First-principles data

calcium and germanium co-doped zinc blende AlN, 8.33 at.% Ca and 8.33 at.% Ge on the cation sublattice, zero stress, one Al40Ca4Ge4N48 special quasirandom structure (SQS); DFT-PBEsol (remark: not checked against measurements); cell length a 4.449 Å
layered hexagonal (held flat) GaN with Ca on 16.7% of the cation sites and Ti on 16.7% of the cation sites, stress-free, one quasi-random Ga32Ca8Ti8N48 cell; r2SCAN+rVV10 (remark: not checked against measurements); cell length a 3.449 Å; c-axis length 4.605 Å
perovskite modification of CaZrO3, pseudomorphic (001) layer, equibiaxial strain +2%, crystal symmetry P21/m, pseudocubic axis convention a ≤ b; DFT (LDA) (remark: not checked against measurements); a-axis length 4.033 Å; b-axis length 4.033 Å; cell length c 3.908 Å; V/Z 63.53 Å^3; avg. ∠M–X–M (X = anion linking MX₆ octahedra) 144.7 deg; max. cell-angle deviation from 90° 2.2 deg
Gd-doped wurtzite GaN with Gd on 25% of cation sites, zero stress, one Ga36Gd12N48 special quasirandom structure (SQS); DFT-r2SCAN (remark: not checked against measurements); cell length a 3.355 Å; c-axis length 5.320 Å